First-principles data

HSE06 on r²SCAN geometries gives a Zn atom (bonded to 3 O and 1 H; to 4 O without the defect; 1.78 Å from the defect) at an O vacancy with one H 2.3 Å away (charge -1; as H on metal; the missing O was bonded to 1 In and 3 Zn; the metals nearest to the vacant site are In at 1.9 Å, Zn at 2.0 Å, Zn at 2.2 Å, Zn at 2.2 Å and In at 3.0 Å) in amorphous ternary oxide containing indium and zinc in a mole ratio of 1 to 1 (remark: such values missed their lab check; a learned potential made the glass; it may ionize in a larger cell; metals trap two of the electrons, and in HSE06 such forms are almost never as stable as charge +1) a quadrupole coupling C_Q of ⁶⁷Zn of 22.3 MHz.
r²SCAN+rVV10 predicts that the band of the wag of BH2 bonded to two Ge (one mode per cell) at the reacting site after the step BH3(g) → BH2* + H* (at the two atoms of one dimer (bare Ge and bare Ge)) on clean (2 × 1) Ge(001) surface (2.6 nm² cell) (remark: other bonds also changed, which the equation doesn't show; the product may have lower forms) has a harmonic wavenumber of 749 cm-1 and a harmonic wavenumber with D in place of H of 612 cm-1.
PBEsol on HSE06 geometries predicts that a Nb–Ca defect pair (Nb(Hf)–Ca(Hf)) in m-hafnium oxide (charge 0, spin 1/2, about C1 symmetry, nucleus: Nb with 7 O at 1.86 to 2.32 Å, part of the defect, 3.73 Å from the atom with the most spin) (remark: this charge is never the stable one) has a net spin on the atom (in its Voronoi cell) of -0.002 electrons.
r²SCAN gives O-deficient site (V_O) with added S close to the a-SiO₂/a-InGaZnO₄ interface (0.8 Å into the amorphous InGaZnO4 from interface 1) (remark: one site in one model; a metastable level in HSE06; the glass itself may hold the carrier; the passivant doesn't stay bonded at the defect; includes a wider rearrangement of the stack; an unsure charge correction; its depth differs with its charge; the same calculation in HSE06 missed its lab check) a transition level above valence band of amorphous InGaZnO4 (+5/+4) of 0.83 eV.
r²SCAN ΔSCF on r²SCAN+rVV10 geometries gives a W atom (in F3W; bonded to 3 F, and to 2 W of the surface) of the adsorbed product of the step WF4* → WF3* + F* (earlier: WF6 dissociates at its bond to F, then the fragment gives F to the face) on bare W(110) slab (coverage 0.88 per nm²) (remark: not checked against measurements; the product may have lower forms; less sure for a transition metal in a compound) a core-level W 4f7/2 binding-energy shift (relative to W bonded to 6 F in gaseous WF6, after adding the adsorbate-free surface's work function) of -8.99 eV, an initial-state part of the W 4f7/2 shift (relative to W bonded to 6 F in gaseous WF6, after adding the adsorbate-free surface's work function) of -4.62 eV and a final-state (screening) part of the W 4f7/2 shift (relative to W bonded to 6 F in gaseous WF6, after adding the adsorbate-free surface's work function) of -4.37 eV.
HSE06 on r²SCAN+rVV10 geometries predicts that rock salt Al0.75Sc0.25N with As on 4.17% of the anion sites (stress-free, one quasi-random Al36Sc12N46As2 cell) (remark: this method missed its lab check) has a computed band gap (counting any defect levels) of 1.78 eV.
r²SCAN molecular dynamics predicts that the recoil ejection of F from the surface of (100) surface of molybdenum, initially bare, with 20.2 fluorine atoms added per square nanometer (kick along the outward normal to the F atom, which has 1 F-Mo bond to the surface and is outermost, 0.79 nm² cell at 0 K, one trajectory after a recoil of 6.081 eV) has a greatest force pulling the F back of 3.46 eV/Å, a rise of the F at the greatest force of 0.62 Å, an angle of its flight from the normal (as the F comes clear) of 29 degrees, a kinetic energy of its lateral motion (as the F comes clear) of 0.33 eV, a kinetic energy of the slab (as the F comes clear) of 0.39 eV and a largest displacement in the slab (as the F comes clear) of 0.28 Å.
ωB97M-V/SMD//B3LYP-D4 gives the aqueous cleavage of the Si-N bond of Si(OPO(OH)2)(OH)2-NHSiH3 (a cluster model of nitride in phosphoric acid) by HO2⁻ (keeping its O-O bond) (3 further explicit waters, etchant at 1 mol/L, associative path) (remark: this method missed its lab check; the change with temperature is unreliable; ωB97M-V's Si-N barriers are far below those from measured etch rates) a Gibbs energy barrier at 80 °C (largest rise from the reactants or any minimum reached first) of 58.3 kJ/mol and a log10 of the Eyring rate per bond in s⁻¹ (80 °C, 1 mol/L of etchant) of 4.2.
r²SCAN on HSE06 geometries predicts that a Zn–N defect pair (Zn(In)–N(O)) in bixbyite indium oxide (Ia3̄) (charge +2, spin 1, on the In site with 6 O at a mean 2.19 Å, about C1 symmetry, nucleus: Zn with 4 O at 1.98 to 2.10 Å and 1 N at 2.21 Å, part of the defect, 2.21 Å from the atom with the most spin) has a quadrupole coupling eQVzz/h of ⁶⁷Zn of 40.3 MHz and a net spin on the atom (in its Voronoi cell) of 0.032 electrons.
r²SCAN+rVV10 gives a neutral B atom on Al's site in clean (110)-oriented AlAs surface (1.36 nm² cell) (remark: this method missed its lab check) a segregation energy from the sixth atomic layer to the top atomic layer (negative if favourable) of -0.34 eV, a segregation energy from the sixth atomic layer to the second atomic layer (negative if favourable) of -0.05 eV, a segregation energy from the sixth atomic layer to the third atomic layer (negative if favourable) of -0.04 eV and a segregation energy from the sixth atomic layer to the fourth atomic layer (negative if favourable) of -0.03 eV.
optB86b-vdW gives a parallel bilayer of Sb2Te3 sliding from AbCaB CaBcA to AbCaB AbCaB stacking (sites lettered from the bottom, anions in capitals) (remark: not checked against measurements) a lattice constant (fixed at the lone layer's) of 4.267 Å.
G0W0@ωB97X-D3(BJ)//ωB97X-D3(BJ) predicts that gaseous SeI3 (name: selenium triiodide) (remark: not checked against measurements) has a binding energy of occupied level 7 (counted from the highest, with levels of like energy grouped) of 10.3 eV, a binding energy of occupied level 8 (counted from the highest, with levels of like energy grouped) of 10.7 eV, a binding energy of occupied level 9 (counted from the highest, with levels of like energy grouped) of 11.9 eV, a binding energy of occupied level 10 (counted from the highest, with levels of like energy grouped) of 12.5 eV, a binding energy of occupied level 11 (counted from the highest, with levels of like energy grouped) of 13.2 eV and a binding energy of occupied level 12 (counted from the highest, with levels of like energy grouped) of 13.4 eV.
optB88-vdW//rev-vdW-DF2 predicts that the reaction SiH2I2* → SiH2I* + I* on Si-terminated CoSi2(111) precovered with 4.0 (Cp) per nm² (1.49 nm² cell) (remark: the same calculation in rev-vdW-DF2 missed its lab check on clean surfaces' barriers; the layer has a lower arrangement that the search missed; a lower path may have been missed; no saddle, and the path may rise further) has an energy of the proposed path's top above the adsorbed reactant of 1.42 eV and an energy of the proposed path's top relative to the gas-phase reactant of 0.70 eV.
ωB97M-V/SMD//B3LYP-D4 gives In–O bond cleavage in InF₂(H₂O)-OIn(OH)₂(H₂O) (a cluster model of In₂O₃) by HF₂⁻ in aqueous solution (3 further explicit waters, etchant at 1 mol/L, a path on which the metal first binds the new group) (remark: this method missed its lab check; includes the metal's uptake of water; the metal may hold too few waters; forms with a further bridge, which can be much lower, were left out) an electronic energy of the third transition state relative to the separated reactants (2 H transfers) of -128.1 kJ/mol.
r²SCAN+rVV10 predicts that the band of the C-C stretch of CH3 bonded to C (mixed with the rock of CH3 bonded to C; one mode per cell) at the reacting site before the step O-Ru(EtCp)* + N2H4 → O-Ru(NHNH2)* + EtCpH (earlier: Ru(EtCp)(dmpd) binds at O-H and loses dmpd as Hdmpd; dmpd = 2,4-dimethylpentadienyl) on Q³ α-cristobalite SiO₂(101) surface (4.9 SiOH nm⁻²) (1.6 nm² cell) (remark: not checked against measurements) has an infrared intensity (per cell, field normal to the surface) of 0.6 km/mol.
rev-vdW-DF2 on r²SCAN+rVV10 geometries predicts that the reaction Si-O + HCl → Si-Cl + H-O of one molecule with one Si-O bond in x = 1.5 composition of a-SiOₓ modeled by Si₄₄O₆₆ (at one 1.63 Å bond picked as typical, with the attacked Si bonded to 4 O, and the leaving O to 2 Si at an angle of 156° to the bond) (remark: not checked against measurements; the glass is a bond-switching model) has an energy of the molecule beside the bond before it reacts (relative to the free gas and the empty glass) of -0.02 eV.